Simulation summary

| Crystal | Case | Functional | Remark | Result |
|---|---|---|---|---|
| bare RuAl (110) substrate | surface Al atom (bonded to 6 Ru and 3 Al, and to Cl of the adsorbate; level with the adsorbate-free surface's top heavy atom) beside reacted AlCl3 (split into AlCl2 (on Ru) and Cl (on Al and Ru)), coverage 1.00 per nm² | RPBE ΔSCF on r²SCAN+rVV10 geometries | its lab check passed, but had no case like this; its calibration, in a metal, may not carry over; other products may be lower | binding energy of the Al 2p3/2 photoemission line (zero at the Fermi level, calibrated using one measured line) 72.52 eV |
| amorphous Al2O3 with 7.2 OH per nm² | surface Al atom (bonded to 4 O, and to C of the adsorbate; 1.5 Å below the adsorbate-free surface's top heavy atom) beside intact adsorbed CH2, coverage 0.90 per nm² | HSE06 ΔSCF on r²SCAN+rVV10 geometries | one small patch, and a learned potential made the glass; the surface is metastable, as it has a lower form; its calibration, in a metal, may not carry over; at best metastable, as a reacted form is lower; a bond of the surface opens | Al 2p3/2 binding energy (referenced to the vacuum level of the adsorbate-free surface, calibrated to one measured line) 79.36 eV |
| bare NiAl (110) substrate | surface Al atom (bonded to 6 Ni and 4 Al, and to O of the adsorbate; level with the adsorbate-free surface's top heavy atom; one of 2 alike) beside reacted N2O (split into N2 (on Ni) and O (on Al and Ni)), coverage 1.08 per nm² | RPBE ΔSCF on r²SCAN+rVV10 geometries | its lab check passed, but had no case like this; its calibration, in a metal, may not carry over; other products may be lower | binding energy of the Al 2p3/2 photoemission line (zero at the Fermi level, calibrated using one measured line) 72.82 eV |